At the the study of adsorption in HSE06+D4 (starting from r2SCAN+rVV10's structures) level, the (110) PuCl5 surface (C2/c) shows a HSE06-D4 adsorption energy of CO of -0.12 eV.
According to the study of adsorption in HSE06+D4 (starting from r2SCAN's structures), the (001) surface of Li2IrO3 (P21/m) (slab: large) has a HSE06-D4 adsorption energy of CO of -1.08 eV.
According to the study of adsorption in HSE06+D4 (starting from r2SCAN's structures), the (100) CuGaSiSe4 surface (I-4) (slab: large) has a HSE06-D4 adsorption energy of CO of -0.81 eV.
According to the study of adsorption in HSE06+D4 (starting from r2SCAN+rVV10's structures), the (100) defect chalcopyrite HgAl2S4 surface (slab: large) has a HSE06-D4 adsorption energy of CO of -0.82 eV.
According to the study of adsorption in HSE06+D4 (starting from r2SCAN's structures), the (110) Ag3CuAl4Si4S16 surface (P-4) (slab: large) (remark: on one of two sides that nearly tie) has a HSE06-D4 adsorption energy of CO of -0.81 eV.
According to the study of adsorption in HSE06+D4 (starting from r2SCAN+rVV10's structures), the (010) RhSbS surface (Pca21) (slab: large) has a HSE06-D4 adsorption energy of CO of -1.56 eV.
According to the study of adsorption in HSE06+D4 (starting from r2SCAN's structures), the (001) surface of NaCuSe (P4/nmm) has a HSE06-D4 adsorption energy of CO of -0.23 eV.
At the the study of adsorption in HSE06+D4 (starting from r2SCAN+rVV10's structures) level, the (011) HfGeSe4 surface (P21/c) (slab: large) shows a HSE06-D4 adsorption energy of CO of -0.83 eV.
At the the study of adsorption in HSE06+D4 (starting from r2SCAN's structures) level, the (100) BiCuBr4 surface (I41/a) shows a HSE06-D4 adsorption energy of CO of -0.66 eV.
According to the study of adsorption in HSE06+D4 (starting from r2SCAN+rVV10's structures), the (10-10) surface of Zn2Mo3O8 (P63mc) (slab: large) has a HSE06-D4 adsorption energy of CO of -0.61 eV.
At the the study of adsorption in HSE06+D4 (starting from r2SCAN's structures) level, the (100) surface of LiCuZnSiS4 (I-4) (slab: large) shows a HSE06-D4 adsorption energy of CO of -0.60 eV.
At the the study of adsorption in HSE06+D4 (starting from r2SCAN+rVV10's structures) level, the (10-10) Li2ThI6 surface (P321) (slab: large) shows a HSE06-D4 adsorption energy of CO of -0.74 eV.
At the the study of adsorption in HSE06+D4 (starting from r2SCAN's structures) level, the (100) o-zirconium(IV) nitride surface shows a HSE06-D4 adsorption energy of CO of -1.86 eV.
At the the study of adsorption in HSE06+D4 (starting from r2SCAN's structures) level, the (011) BeZn5P4 surface (Pmmn) shows a HSE06-D4 adsorption energy of CO of -0.62 eV.
According to the study of adsorption in HSE06+D4 (starting from r2SCAN's structures), the (11-22) scandium(III) telluride surface (P-31c) has a HSE06-D4 adsorption energy of CO of -0.77 eV.
According to the study of adsorption in HSE06+D4 (starting from r2SCAN+rVV10's structures), the (4-3-11) KBe6I13 surface (R-3) has a HSE06-D4 adsorption energy of CO of -0.92 eV.
At the the study of adsorption in HSE06+D4 (starting from r2SCAN's structures) level, the (100) α-samarium(III) sulfide surface shows a HSE06-D4 adsorption energy of CO of -0.52 eV.
At the the study of adsorption in HSE06+D4 (starting from r2SCAN+rVV10's structures) level, the (010) BeSnAsP surface (I212121) (slab: large) shows a HSE06-D4 adsorption energy of CO of -1.13 eV.
At the the study of adsorption in HSE06+D4 (starting from r2SCAN's structures) level, the (010) surface of Li5CuCo3Si3O12 (Pc) shows a HSE06-D4 adsorption energy of CO of -1.24 eV, a HSE06-D4 adsorption energy of H2O of -0.83 eV and an adsorption energy of CO relative to that of H2O at the HSE06-D4 level of -0.42 eV.
According to the study of adsorption in HSE06+D4 (starting from r2SCAN's structures), the (100) surface of BeGeP2 (I-42d) (slab: large) has a HSE06-D4 adsorption energy of CO of -1.16 eV.
At the the study of adsorption in HSE06+D4 (starting from r2SCAN's structures) level, the (001) IrCu surface (P4/nmm) shows a HSE06-D4 adsorption energy of CO of -1.16 eV.
According to the study of adsorption in HSE06+D4 (starting from r2SCAN+rVV10's structures), the (110) AgInHfS4 surface (P4122) (slab: large) has a HSE06-D4 adsorption energy of CO of -0.72 eV.
At the the study of adsorption in HSE06+D4 (starting from r2SCAN's structures) level, the (0001) Ag5Al surface (P-62m) (remark: on one of two sides that nearly tie) shows a HSE06-D4 adsorption energy of CO of -0.43 eV and a HSE06-D4 adsorption energy of H relative to that of CO of 0.18 eV.
According to the study of adsorption in HSE06+D4 (starting from r2SCAN's structures), the (100) samarium tantalum oxynitride surface (P212121) has a HSE06-D4 adsorption energy of CO of -1.70 eV.